hexagonal gallium(III) nitride, (Si<sub>Ga</sub>–V<sub>Ga</sub>) defect complex, total magnetic moment 1 μB for q = -1 and 0 μB for q = -2 by HSE06 hybrid DFT (remark: such energies were too low in their lab check) → vertical emission energy for radiative capture of an electron by the defect in charge state -1 0.68 eV, vertical excitation energy from the defect level to the CBM, initial charge state -2 1.90 eV, vertical optical emission energy, defect to valence band, charge -2 before capture 1.31 eV, vertical photoionisation energy for hole release from charge state -1 2.53 eV
beta-gallia, (C<sub>O</sub>–H<sub>i</sub>) defect complex, O site with 3 Ga ligands, mean bond length 1.91 Å, net spin moment 1 μB when the charge is +2 and 0 μB when it is +1, metastable geometry at charge +1 by HISS (remark: it has rearranged away from the named sites; one charge is never the lowest (negative U); the host also self-traps holes; such values missed their lab check) → vertical optical emission energy, defect to valence band, charge +1 before capture 0.94 eV, vertical photoionisation energy for hole release from charge state +2 4.85 eV
diamond cubic elemental silicon, (Al<sub>Si</sub>–S<sub>Si</sub>) defect complex, total magnetic moment 0 μB for q = +1 and 1 μB for q = 0 by HSE06 hybrid DFT (remark: such energies were too low in their lab check) → vertical emission energy for radiative capture of an electron by the defect in charge state +1 0.17 eV, vertical excitation energy from the defect level to the CBM, initial charge state 0 0.50 eV, vertical optical emission energy, defect to valence band, charge 0 before capture 0.64 eV, vertical photoionisation energy for hole release from charge state +1 0.96 eV
monoclinic zirconium oxide, N<sub>O</sub>, O site with 3 Zr ligands, mean bond length 2.09 Å, net spin moment 1 μB when the charge is +4 and 0 μB when it is +3, metastable geometry at charge +4 by DD-r2SCAN (remark: it has rearranged away from the named sites; one charge is never the lowest (negative U); the spin is unsure; the host also self-traps holes; such values missed their lab check) → vertical optical emission energy, defect to valence band, charge +3 before capture 0.44 eV, vertical photoionisation energy for hole release from charge state +4 3.17 eV
3C-SiC [F-43m], interstitial Si, net spin 1 μB at charge +3 and 2 μB at charge +2 by r2SCAN meta-GGA (remark: the spin is unsure; depends on the cell's size; such energies were too low in their lab check) → vertical emission energy for radiative capture of an electron by the defect in charge state +3 0.34 eV, vertical excitation energy from the defect level to the CBM, initial charge state +2 0.59 eV, vertical optical emission energy, defect to valence band, charge +2 before capture 1.13 eV, vertical photoionisation energy for hole release from charge state +3 1.38 eV